DFT-HSE06 gives TiZrC₂ (R3̄m, #166) a volume of 11.5 Å³/atom.
DFT-HSE06 predicts that Ba₃GaO₄F (I4/mcm, #140) has a heat of formation of -2.77 eV per atom.
SevenNet-l3i5 (machine-learned potential) gives LiTl₂AlF₆ (Fm3̄m, #225) a softest optical mode frequency at q = 0 (negative if unstable) of 57.57 cm⁻¹.
PET-OMAD-S+D3(BJ) (machine-learned potential) gives In3GaAl2P6 (P-4m2) a softest optical mode frequency at q = 0 (negative if unstable) of 48.79 cm⁻¹, an orientation-averaged phonon thermal conductivity at 300 K of 29.43 W/m-K, a 300 K lattice thermal conductivity (LTC) transverse to the c axis of 33.03 W/m-K, a lattice thermal conductivity κL along c at 300 K of 22.23 W/m-K and an isotopically pure lattice thermal conductivity κ_pure at 300 K, averaged over x, y and z of 29.64 W/m-K.
r2SCAN+SOC gives BaSrSn₂Te₄ (P2/m, #10) a theoretical band gap Eg of 1.28 eV.
DFT-r2SCAN predicts that CdZn₂S₂Se (P3m1, #156) has a heat of formation of -0.85 eV per atom.
r2SCAN-L predicts that ZrRh₂Pd (P4/mmm, #123) has a N(E) within ~0.2 eV of EF of 1.032 states/eV per atom and a Fermi velocity averaged over the Fermi surface of 3.463 10⁵ m/s.
DFT (LDA) gives Mg₂Pb₃ (R3̄m, #166) a volume of 25.9 Å³/atom.